HfSeTe, free-standing 2D crystal, bilayer, 180° twist, Te on top of Hf / PBE+D3(BJ) / mean density of states in a window of roughly ±0.2 eV centred on E_F: 0.221 states/eV per atom / adhesion energy between the two layers: 0.395 J/m^2